1. Sr3MnNi2O9 (P-3m1, no. 164): PBEsol (remark: doubtful: the cell and its end members may not have kept one structure) ΔH_mix relative to SrNiO3 (Pm-3m) and SrMnO3 (Pm-3m) -2.300 meV/atom